{"compound": "Sr3HfNb2O9", "space_group": "P4/mmm", "system": "neutral Nb vacancy, 30-atom cell, from the pure elements", "method": "r2SCAN+SOC", "remark": "doubtful: it includes the strain energy of another functional's geometry", "formation enthalpy [eV]": 6.0}